{"compound": "gaseous Mo(CNMe)⁻", "system": "quartet, anion of: (methyl isocyanide)molybdenum", "method": "ωB97X-D3(BJ)", "zero point energy (ZPE) [eV]": 1.243, "harmonic wavenumber of the lowest-frequency vibration [cm-1]": 122, "highest harmonic vibrational frequency [cm-1]": 3081}
{"compound": "gaseous GaF2I⁻", "system": "doublet, anion of: difluoroiodogallium", "method": "ωB97X-D3(BJ)", "zero point energy (ZPE) [eV]": 0.110}
{"compound": "gaseous TaOF2", "system": "name: difluorooxotantalum", "method": "ωB97X-D3(BJ)", "zero point energy (ZPE) [eV]": 0.175}
{"compound": "gaseous TiCl2(NH2)", "system": "name: amidodichlorotitanium", "method": "ωB97X-D3(BJ)", "zero point energy (ZPE) [eV]": 0.741, "harmonic wavenumber of the lowest-frequency vibration [cm-1]": 95, "highest harmonic vibrational frequency [cm-1]": 3651}